{"compound": "amorphous Si31Al29B29La11 oxynitride with 48% N", "method": "r2SCAN+rVV10", "remark": "a learned potential made the glass", "mean Born charge (Al) [e]": 2.78, "mean Born charge (B) [e]": 2.00, "mean Born charge (La) [e]": 3.97, "mean Born charge (N) [e]": -2.26, "mean Born charge (O) [e]": -1.96, "mean Born charge (Si) [e]": 3.21}
{"compound": "amorphous Ge44S56", "method": "r2SCAN+rVV10", "remark": "a learned potential made the glass", "mean Born charge (Ge) [e]": 2.28, "mean Born charge (S) [e]": -1.79}
{"compound": "93HfO2-7TiO2 glass (mol%)", "method": "r2SCAN+rVV10", "remark": "a learned potential made the glass", "mean Born charge (Hf) [e]": 5.04, "mean Born charge (O) [e]": -2.50, "mean Born charge (Ti) [e]": 4.57}
{"compound": "18ZnO-5GeO2-77TeO2 glass (mol%)", "method": "r2SCAN+rVV10", "remark": "a learned potential made the glass", "mean Born charge (Ge) [e]": 3.99, "mean Born charge (O) [e]": -2.12, "mean Born charge (Te) [e]": 4.20, "mean Born charge (Zn) [e]": 2.35}
{"compound": "Si0.35Hf0.34La0.31O1.144N0.467 glass", "method": "r2SCAN+rVV10", "remark": "a learned potential made the glass", "mean Born charge (Hf) [e]": 4.53, "mean Born charge (La) [e]": 4.20, "mean Born charge (N) [e]": -2.78, "mean Born charge (O) [e]": -2.35, "mean Born charge (Si) [e]": 3.30}
{"compound": "42.1ZrO2-40.9HfO2-17Al2O3 glass (mol%)", "method": "r2SCAN+rVV10", "remark": "a learned potential made the glass", "mean Born charge (Al) [e]": 3.06, "mean Born charge (Hf) [e]": 4.88, "mean Born charge (O) [e]": -2.36, "mean Born charge (Zr) [e]": 4.99}
{"compound": "58.7Al2O3-23.8SrO-17.5ZrO2 glass (mol%)", "method": "r2SCAN+rVV10", "remark": "a learned potential made the glass", "mean Born charge (Al) [e]": 2.70, "mean Born charge (O) [e]": -1.93, "mean Born charge (Sr) [e]": 2.48, "mean Born charge (Zr) [e]": 4.44}
{"compound": "Si0.91Ca0.09O1.184N0.484 glass", "method": "r2SCAN+rVV10", "remark": "a learned potential made the glass", "mean Born charge (Ca) [e]": 2.36, "mean Born charge (N) [e]": -2.06, "mean Born charge (O) [e]": -1.77, "mean Born charge (Si) [e]": 3.17}
{"compound": "Al0.7Si0.3O0.66N0.66 glass", "method": "r2SCAN+rVV10", "remark": "a learned potential made the glass", "mean Born charge (Al) [e]": 2.74, "mean Born charge (N) [e]": -2.31, "mean Born charge (O) [e]": -2.00, "mean Born charge (Si) [e]": 3.08}
{"compound": "amorphous Ga57In43 oxide", "method": "r2SCAN+rVV10", "remark": "a learned potential made the glass", "mean Born charge (Ga) [e]": 2.96, "mean Born charge (In) [e]": 3.27, "mean Born charge (O) [e]": -2.06}
{"compound": "Si0.93Ba0.07O0.321N1.073 glass", "method": "r2SCAN+rVV10", "remark": "a learned potential made the glass", "mean Born charge (Ba) [e]": 2.75, "mean Born charge (N) [e]": -2.36, "mean Born charge (O) [e]": -2.01, "mean Born charge (Si) [e]": 3.20}
{"compound": "25.2Na2O-23Al2O3-29.6SiO2-22.2MgO glass (mol%)", "method": "r2SCAN+rVV10", "remark": "a learned potential made the glass", "mean Born charge (Al) [e]": 2.47, "mean Born charge (Mg) [e]": 1.90, "mean Born charge (Na) [e]": 1.06, "mean Born charge (O) [e]": -1.67, "mean Born charge (Si) [e]": 2.88}
{"compound": "45.7HfO2-40ZrO2-14.3Al2O3 glass (mol%)", "method": "r2SCAN+rVV10", "remark": "a learned potential made the glass", "mean Born charge (Al) [e]": 3.04, "mean Born charge (Hf) [e]": 4.91, "mean Born charge (O) [e]": -2.39, "mean Born charge (Zr) [e]": 5.04}
{"compound": "amorphous Sn71Mg22Ga7 oxide", "method": "r2SCAN+rVV10", "remark": "a learned potential made the glass", "mean Born charge (Ga) [e]": 2.97, "mean Born charge (Mg) [e]": 2.17, "mean Born charge (O) [e]": -2.04, "mean Born charge (Sn) [e]": 4.05}
{"compound": "Ga28Ge28Se44 glass", "method": "r2SCAN+rVV10", "remark": "a learned potential made the glass", "mean Born charge (Ga) [e]": 2.39, "mean Born charge (Ge) [e]": 0.94, "mean Born charge (Se) [e]": -2.09}
{"compound": "amorphous Si56Mg44 oxynitride with 21% N", "method": "r2SCAN+rVV10", "remark": "a learned potential made the glass", "mean Born charge (Mg) [e]": 2.06, "mean Born charge (N) [e]": -2.11, "mean Born charge (O) [e]": -1.80, "mean Born charge (Si) [e]": 3.08}
{"compound": "62.8In2O3-14.2Ga2O3-23MgO glass (mol%)", "method": "r2SCAN+rVV10", "remark": "a learned potential made the glass", "mean Born charge (Ga) [e]": 2.94, "mean Born charge (In) [e]": 3.23, "mean Born charge (Mg) [e]": 2.12, "mean Born charge (O) [e]": -2.12}
{"compound": "amorphous Ti56Ta25Bi19 oxide", "method": "r2SCAN+rVV10", "remark": "a learned potential made the glass", "mean Born charge (Bi) [e]": 4.59, "mean Born charge (O) [e]": -2.64, "mean Born charge (Ta) [e]": 6.42, "mean Born charge (Ti) [e]": 5.10}
{"compound": "Si0.79Al0.21O1.548N0.231 glass", "method": "r2SCAN+rVV10", "remark": "a learned potential made the glass; the cells have voids", "mean Born charge (Al) [e]": 2.70, "mean Born charge (N) [e]": -2.01, "mean Born charge (O) [e]": -1.70, "mean Born charge (Si) [e]": 3.21}
{"compound": "77In2O3-23WO3 glass (mol%)", "method": "r2SCAN+rVV10", "remark": "a learned potential made the glass", "mean Born charge (In) [e]": 3.35, "mean Born charge (O) [e]": -2.18, "mean Born charge (W) [e]": 6.06}
{"compound": "Si0.76La0.18Al0.06O0.595N0.857 glass", "method": "r2SCAN+rVV10", "remark": "a learned potential made the glass", "mean Born charge (Al) [e]": 2.73, "mean Born charge (La) [e]": 4.02, "mean Born charge (N) [e]": -2.42, "mean Born charge (O) [e]": -2.07, "mean Born charge (Si) [e]": 3.18}
{"compound": "Si0.94Y0.06O0.826N0.763 glass", "method": "r2SCAN+rVV10", "remark": "a learned potential made the glass", "mean Born charge (N) [e]": -2.23, "mean Born charge (O) [e]": -1.87, "mean Born charge (Si) [e]": 3.22, "mean Born charge (Y) [e]": 3.53}
{"compound": "amorphous Hf61La31Zr8 oxide", "method": "r2SCAN+rVV10", "remark": "a learned potential made the glass", "mean Born charge (Hf) [e]": 4.91, "mean Born charge (La) [e]": 4.24, "mean Born charge (O) [e]": -2.54, "mean Born charge (Zr) [e]": 4.95}
{"compound": "Ge22Se55Te23 glass", "method": "r2SCAN+rVV10", "remark": "a learned potential made the glass", "mean Born charge (Ge) [e]": 2.46, "mean Born charge (Se) [e]": -1.15, "mean Born charge (Te) [e]": 0.42}
{"compound": "60Al2O3-40SrO glass (mol%)", "method": "r2SCAN+rVV10", "remark": "a learned potential made the glass", "mean Born charge (Al) [e]": 2.57, "mean Born charge (O) [e]": -1.84, "mean Born charge (Sr) [e]": 2.42}
{"compound": "76.5ZnO-23.5In2O3 glass (mol%)", "method": "r2SCAN+rVV10", "remark": "a learned potential made the glass", "mean Born charge (In) [e]": 3.16, "mean Born charge (O) [e]": -2.11, "mean Born charge (Zn) [e]": 2.11}
{"compound": "43.8B2O3-21.5P2O5-34.7SiO2 glass (mol%)", "method": "r2SCAN+rVV10", "remark": "a learned potential made the glass", "mean Born charge (B) [e]": 2.38, "mean Born charge (O) [e]": -1.55, "mean Born charge (P) [e]": 3.47, "mean Born charge (Si) [e]": 3.39}
{"compound": "28.1Ta2O5-43.8ZrO2-15.6Y2O3-12.5Sc2O3 glass (mol%)", "method": "r2SCAN+rVV10", "remark": "a learned potential made the glass", "mean Born charge (O) [e]": -2.49, "mean Born charge (Sc) [e]": 3.90, "mean Born charge (Ta) [e]": 5.88, "mean Born charge (Y) [e]": 4.00, "mean Born charge (Zr) [e]": 5.13}
{"compound": "amorphous Si74Al26 oxynitride with 37% N", "method": "r2SCAN+rVV10", "remark": "a learned potential made the glass", "mean Born charge (Al) [e]": 2.82, "mean Born charge (N) [e]": -2.17, "mean Born charge (O) [e]": -1.84, "mean Born charge (Si) [e]": 3.20}
{"compound": "Al0.76Ba0.12Sr0.12O0.824N0.37 glass", "method": "r2SCAN+rVV10", "remark": "a learned potential made the glass", "mean Born charge (Al) [e]": 2.50, "mean Born charge (Ba) [e]": 2.68, "mean Born charge (N) [e]": -2.28, "mean Born charge (O) [e]": -2.02, "mean Born charge (Sr) [e]": 2.48}
{"compound": "66SnO2-20SiO2-14MgO glass (mol%)", "method": "r2SCAN+rVV10", "remark": "a learned potential made the glass", "mean Born charge (Mg) [e]": 2.16, "mean Born charge (O) [e]": -1.94, "mean Born charge (Si) [e]": 3.37, "mean Born charge (Sn) [e]": 3.98}
{"compound": "59ZrO2-41HfO2 glass (mol%)", "method": "r2SCAN+rVV10", "remark": "a learned potential made the glass", "mean Born charge (Hf) [e]": 5.07, "mean Born charge (O) [e]": -2.57, "mean Born charge (Zr) [e]": 5.16}